Simulation summary

Compound, Space group, Method, Remark, Result, measured
La3Co4Si4, I-43m, r2SCAN meta-GGA, -, highest magnetic moment on any atom 0.96 μ_B; magnetization 0.00 T; unsigned degree of spin polarisation at EF 0.00 %; FM stabilisation energy against the most favourable competing order -55 meV per magnetic atom, -
Fe7Si, Fm-3m, r2SCAN meta-GGA, -, highest magnetic moment on any atom 2.92 μ_B; magnetization 2.29 T; unsigned degree of spin polarisation at EF 29 %; FM stabilisation energy against the most favourable competing order 119 meV per magnetic atom, -
Mg2CrGa3, Cmcm, r2SCAN meta-GGA, -, highest magnetic moment on any atom 2.92 μ_B; magnetization 0.00 T; unsigned degree of spin polarisation at EF 0.00 %; FM stabilisation energy against the most favourable competing order -342 meV per magnetic atom, -
Gd2Si2O7, Pnma, r2SCAN meta-GGA, the magnetic order is undecided, highest magnetic moment on any atom 6.85 μ_B; magnetization 0.00 T; FM stabilisation energy against the most favourable competing order -1 meV per magnetic atom, -
Mg3NiO4, Pm-3m, r2SCAN+U, -, highest magnetic moment on any atom 1.65 μ_B; magnetization 0.00 T; FM stabilisation energy against the most favourable competing order -138 meV per magnetic atom, -
FeN, F-43m, r2SCAN meta-GGA, -, highest magnetic moment on any atom 3.18 μ_B; magnetization 0.00 T; FM stabilisation energy against the most favourable competing order -275 meV per magnetic atom, -
ZnMnF6, R-3, r2SCAN meta-GGA, -, highest magnetic moment on any atom 2.44 μ_B; magnetization 0.37 T; FM stabilisation energy against the most favourable competing order 1 meV per magnetic atom, "saturation moment per atom = 0.359 μB (LiSbF6 type, 4.2 K, magnetization vs 1/H)"
Fe5Ir, P-3m1, r2SCAN meta-GGA, -, highest magnetic moment on any atom 2.96 μ_B; magnetization 2.30 T; unsigned degree of spin polarisation at EF 56 %; FM stabilisation energy against the most favourable competing order 77 meV per magnetic atom, -
CoP2O7, P21/c, r2SCAN+U, the magnetic order is undecided, highest magnetic moment on any atom 0.92 μ_B; magnetization 0.10 T; FM stabilisation energy against the most favourable competing order 0.0 meV per magnetic atom, -
CrB-type YCo, -, r2SCAN meta-GGA, -, highest magnetic moment on any atom 1.48 μ_B; magnetization 0.00 T; unsigned degree of spin polarisation at EF 0.00 %; FM stabilisation energy against the most favourable competing order -65 meV per magnetic atom, "YCo (amorphous): saturation moment per atom = 0.3 μB (film, 4.2 K)"
juangodoyite Na2Cu(CO3)2, -, r2SCAN+U, the magnetic order is undecided, highest magnetic moment on any atom 0.69 μ_B; magnetization 0.09 T; FM stabilisation energy against the most favourable competing order 0.0 meV per magnetic atom, -
Bi12ZnO20 sillenite, -, r2SCAN meta-GGA, the magnetic order is undecided, highest magnetic moment on any atom 0.12 μ_B; magnetization 0.04 T; unsigned degree of spin polarisation at EF 56 %; FM stabilisation energy against the most favourable competing order 2 meV per magnetic atom, -
Co4GeB, Pnma, r2SCAN meta-GGA, the magnetic order is undecided, highest magnetic moment on any atom 1.46 μ_B; magnetization 0.00 T; unsigned degree of spin polarisation at EF 0.00 %; FM stabilisation energy against the most favourable competing order -2 meV per magnetic atom, -
Mo2O3, R-3c, r2SCANh, -, highest magnetic moment on any atom 0.95 μ_B; magnetization 0.00 T, -
double perovskite Ba2FeReO6, -, r2SCAN meta-GGA, -, highest magnetic moment on any atom 3.72 μ_B; magnetization 0.27 T; unsigned degree of spin polarisation at EF 100 %; FM stabilisation energy against the most favourable competing order 58 meV per magnetic atom, "saturation moment per atom = 0.304 μB (cubic double perovskite, polycrystal, low temperature)"
Fe7Co, Im-3m, r2SCAN meta-GGA, -, highest magnetic moment on any atom 2.82 μ_B; magnetization 2.55 T; unsigned degree of spin polarisation at EF 64 %; FM stabilisation energy against the most favourable competing order 180 meV per magnetic atom, -